Simulation summary

Li3Tl2Br5 (space group C2/m), (010) surface, 8.3 Å film by HISS -> theoretical Eg^dir 4.822 eV
monoclinic Zn12Hg4SeS15 (space group Cm) by rev-vdW-DF2 -> theoretical widest band gap in the vicinity of the Fermi level 0.994 eV, theoretical E_gap (HOMO-LUMO) 0.994 eV